Simulation summary

GGA-PBE run on monoclinic ordered W0.5Mo0.5Si2 in P21/m, No. 11 finished: DOS near EF (about ±0.4 eV) = 0.130 states/eV per atom, G_VRH = 183.8 GPa, Young's modulus (Voigt–Reuss–Hill average) = 427.8 GPa, Poisson's ratio (Voigt–Reuss–Hill average) = 0.164, longitudinal wave velocity of the polycrystalline aggregate = 7.577 km s⁻¹, transverse acoustic velocity vT in polycrystalline form = 4.805 km s⁻¹